Calculated properties

Crystal	Symmetry	System	Functional	Result
Os$_3$WSc$_2$	P-3m1, #164	-	r²SCAN	net spin moment 0.0 μB per atom
ZrSiS	P4/nmm, #129	-	r²SCAN	net spin moment 0.0 μB per atom
Ni$_{12}$Ge$_{12}$H	Amm2, #38	without spin polarization	r²SCAN	D$_{calc}$ 7.84 g/cm³; E$_{coh}$ per atom 4.38 eV/atom; N(E$_F$) 0.434 per eV per atom
HgCaRb$_2$F$_6$	P2$_1$/m, #11	-	r²SCAN	K$_0$ 54 GPa
NiFeP	Pnma, #62	-	r²SCAN	enthalpy of formation -0.4 eV/atom
Zn$_2$HgSi$_3$As$_6$	I2$_1$2$_1$2$_1$, #24	-	r²SCAN	r2SCAN-calculated ε$_{inf}$ 12.30
KRu2S2	I4/mmm	-	r²SCAN	G-modulus 38 GPa; Young's modulus E 97 GPa
WTa$_2$TiP$_4$	Pmm2, #25	-	r²SCAN	enthalpy of formation -0.9 eV/atom
Cr$_9$Si$_2$O$_{15}$(CH$_3$)$_2$(BO$_3$)	P-3, #147	-	r²SCAN+U+rVV10	net spin moment 0.0 μB per atom
TiZr$_2$Si$_3$Se$_3$	Pmmn, #59	-	a learned potential, on a structure that the potential relaxed and DFT didn't	volume after relaxation with a machine-learning interatomic potential instead of DFT 17.43 Å^3/atom; ΔE$_f$ with both energy and relaxation from an ML potential instead of DFT -1.107 eV/atom; ΔE$_{MLIP}$ vs. competing phases (MLIP-relaxed, not DFT-relaxed) 11 meV atom⁻¹
Zn$_6$La$_{12}$CsGe$_5$AsO$_{13}$	Pm, #6	-	r²SCAN	K$_0$ 82 GPa
(1 0 -1) NiFeSi$_2$ surface	P2$_1$, #4	-	r²SCAN	surface energy γ 1.8 J/m²
In$_4$Sb$_2$Te$_3$	Imm2, #44	-	r²SCAN+rVV10	net spin moment 0.0 μB per atom
(2 2 1) Al$_3$Zn surface	Pm-3m, #221	-	r²SCAN	surface energy γ 0.9 J/m²
RbAsS3	Immm, No. 71	-	r²SCAN+rVV10	D$_{calc}$ 3.05 g/cm³; energy relative to competing phases 55 meV atom⁻¹; E$_{coh}$ per atom 3.20 eV/atom
ZrHf$_2$N	P6$_3$/mmc, #194	-	r²SCAN	D$_{calc}$ 10.96 g/cm³; energy relative to competing phases 88 meV atom⁻¹; E$_{coh}$ per atom 6.76 eV/atom; N(E$_F$) 0.83 per eV per atom